Relaxed structures from a DFT study of N on S's site in Ge4SeS3 (P-1)

They can include metastable forms and reference structures, such as a clean host or a free molecule. Learned potentials proposed many of the starting structures, and made any amorphous part.

A periodic cell (Ge32NS23Se8, net moment 1 μB), relaxed in DD-RSH-CAM with forces of up to 0.17 eV/Å left:
64
Lattice="2.3529 -11.3034 -0.0003 -11.5463 -0.0593 -0.0006 -3.515 2.8268 -10.6645" pbc="T T T"
Ge -8.111 -1.791 -9.452
Ge -6.814 -7.435 -9.408
Ge -12.541 -7.122 -9.378
Ge -10.62 -4.733 -9.356
Ge -4.506 -4.607 -9.422
Ge -2.255 -1.765 -9.442
Ge -11.447 0.996 -9.356
Ge -5.683 1.085 -9.397
S -3.404 -7.796 -9.091
S -6.856 -5.024 -9.053
S -10.478 -2.233 -9.066
S -4.632 -2.196 -9.089
S -13.846 0.585 -9.089
S -8.095 0.649 -9.09
S -9.182 -7.883 -9.049
N -12.376 -5.282 -8.803
S -9.705 -5.072 -7.066
S -3.829 -5.047 -7.116
Se -0.525 -7.831 -6.958
Ge -1.434 -4.766 -7.049
Se -1.735 -2.231 -6.967
Se -7.561 -2.147 -6.959
S -10.943 0.62 -7.001
S -5.169 0.654 -7.044
Se -6.317 -7.795 -6.926
Ge -3.788 -7.425 -6.762
Ge -9.572 -7.449 -6.689
Ge -7.375 -4.666 -6.697
Ge -10.802 -1.79 -6.72
Ge -5.052 -1.745 -6.727
Ge -8.557 0.97 -6.722
Ge -2.786 0.952 -6.729
Ge -9.918 -9.536 -3.969
Ge -4.155 -9.502 -3.975
Ge -1.958 -6.713 -3.976
Ge -11.127 -3.867 -3.972
Ge -7.718 -6.761 -3.942
Ge -5.334 -3.842 -3.94
Ge -8.873 -1.107 -3.949
Ge -3.095 -1.093 -3.939
Se -10.984 -6.403 -3.754
S -1.797 -9.109 -3.657
Se -5.21 -6.369 -3.702
Se -12.12 -0.76 -3.719
Se -6.347 -0.729 -3.74
S -7.57 -9.15 -3.609
S -8.754 -3.511 -3.648
S -2.97 -3.486 -3.614
S -4.628 -9.174 -1.598
S 1.122 -9.107 -1.604
S -8.143 -6.325 -1.583
S -2.352 -6.302 -1.603
S -5.837 -3.516 -1.58
S -0.047 -3.488 -1.595
S -9.244 -0.689 -1.574
S -3.486 -0.639 -1.577
Ge -7.004 -9.579 -1.252
Ge -1.255 -9.519 -1.294
Ge 1.035 -6.699 -1.28
Ge -8.232 -3.9 -1.29
Ge -2.435 -3.882 -1.271
Ge -4.711 -6.768 -1.212
Ge -11.62 -1.122 -1.216
Ge -5.862 -1.09 -1.232

A periodic cell (Ge32NS23Se8, charge -1), relaxed in DD-RSH-CAM:
64
Lattice="2.3529 -11.3034 -0.0003 -11.5463 -0.0593 -0.0006 -3.515 2.8268 -10.6645" pbc="T T T"
Ge -6.86 -7.443 -9.386
Ge -4.516 -4.626 -9.379
Ge -8.133 -1.793 -9.413
Ge -2.264 -1.749 -9.407
Ge -5.705 1.107 -9.365
Ge -12.55 -7.102 -9.325
Ge -10.655 -4.756 -9.329
Ge -11.474 1.019 -9.341
S -9.238 -7.867 -9.051
S -3.459 -7.789 -9.076
S -6.892 -5.028 -9.074
S -10.496 -2.213 -9.055
S -4.646 -2.194 -9.082
S -13.867 0.608 -9.082
S -8.113 0.65 -9.067
N -12.428 -5.25 -8.812
S -3.877 -5.025 -7.091
S -9.714 -5.066 -6.982
Ge -1.387 -4.809 -7
Se -1.766 -2.206 -6.963
S -10.971 0.637 -6.987
S -5.172 0.647 -7.025
Se -6.369 -7.79 -6.898
Se -7.56 -2.154 -6.933
Se -0.568 -7.826 -6.843
Ge -9.607 -7.442 -6.662
Ge -3.833 -7.393 -6.745
Ge -7.374 -4.687 -6.714
Ge -10.841 -1.777 -6.719
Ge -5.044 -1.754 -6.731
Ge -8.594 0.982 -6.705
Ge -2.788 0.961 -6.719
Ge -1.924 -6.76 -3.979
Ge -11.105 -3.885 -3.968
Ge -9.925 -9.536 -3.936
Ge -4.14 -9.517 -3.937
Ge -7.698 -6.773 -3.938
Ge -5.31 -3.865 -3.937
Ge -8.872 -1.127 -3.941
Ge -3.089 -1.111 -3.937
Se -10.959 -6.417 -3.733
Se -5.185 -6.391 -3.706
Se -12.125 -0.765 -3.696
Se -6.351 -0.746 -3.713
S -7.564 -9.165 -3.614
S -1.776 -9.157 -3.613
S -8.732 -3.522 -3.624
S -2.948 -3.503 -3.609
S -4.624 -9.183 -1.57
S 1.138 -9.124 -1.567
S -8.104 -6.34 -1.564
S -2.312 -6.319 -1.587
S -5.808 -3.528 -1.568
S -0.032 -3.494 -1.578
S -9.248 -0.697 -1.567
S -3.481 -0.665 -1.567
Ge -1.247 -9.545 -1.257
Ge -10.483 -6.763 -1.25
Ge -8.201 -3.918 -1.266
Ge -2.417 -3.905 -1.259
Ge -7.012 -9.583 -1.246
Ge -4.674 -6.765 -1.203
Ge -11.619 -1.136 -1.191
Ge -5.849 -1.111 -1.213

A periodic cell (Ge32NS23Se8, net moment 1 μB), relaxed in DD-RSH-CAM with forces of up to 0.15 eV/Å left:
64
Lattice="2.3529 -11.3034 -0.0003 -11.5463 -0.0593 -0.0006 -3.515 2.8268 -10.6645" pbc="T T T"
Ge -6.83 -7.45 -9.392
Ge -12.563 -7.141 -9.365
Ge -4.542 -4.609 -9.431
Ge -8.112 -1.796 -9.432
Ge -2.27 -1.755 -9.438
Ge -5.698 1.081 -9.38
Ge -10.619 -4.745 -9.337
Ge -11.453 0.983 -9.33
S -3.43 -7.803 -9.08
S -10.477 -2.238 -9.052
S -4.639 -2.196 -9.077
S -13.856 0.587 -9.062
S -8.104 0.644 -9.072
S -9.199 -7.895 -9.031
S -6.889 -5.029 -9.046
N -12.409 -5.275 -8.803
S -3.848 -5.052 -7.096
Ge -1.509 -4.731 -7.109
S -9.731 -5.064 -7.034
S -10.942 0.607 -6.976
S -5.18 0.656 -7.024
Se -6.333 -7.801 -6.902
Se -0.558 -7.817 -6.925
Se -7.571 -2.154 -6.937
Se -1.734 -2.241 -6.942
Ge -3.8 -7.45 -6.745
Ge -9.598 -7.445 -6.673
Ge -7.392 -4.677 -6.685
Ge -10.78 -1.801 -6.709
Ge -5.061 -1.744 -6.711
Ge -8.558 0.963 -6.701
Ge -2.804 0.966 -6.702
Ge -4.156 -9.506 -3.951
Ge -9.919 -9.541 -3.947
Ge -7.705 -6.779 -3.929
Ge -1.943 -6.726 -3.944
Ge -11.116 -3.88 -3.948
Ge -5.325 -3.854 -3.925
Ge -8.867 -1.124 -3.93
Ge -3.088 -1.104 -3.919
Se -10.966 -6.415 -3.735
Se -5.194 -6.38 -3.698
Se -12.116 -0.766 -3.703
Se -6.344 -0.733 -3.723
S -7.564 -9.171 -3.621
S -1.789 -9.126 -3.647
S -8.745 -3.529 -3.629
S -2.963 -3.496 -3.595
S -4.618 -9.184 -1.579
S 1.136 -9.123 -1.576
S -8.116 -6.345 -1.561
S -2.334 -6.309 -1.573
S -5.824 -3.527 -1.564
S -0.033 -3.497 -1.571
S -9.25 -0.7 -1.563
S -3.494 -0.649 -1.563
Ge -7.006 -9.582 -1.259
Ge -1.251 -9.527 -1.288
Ge -10.488 -6.771 -1.265
Ge -8.214 -3.916 -1.272
Ge -2.425 -3.887 -1.253
Ge -4.7 -6.773 -1.201
Ge -11.621 -1.128 -1.201
Ge -5.866 -1.103 -1.215
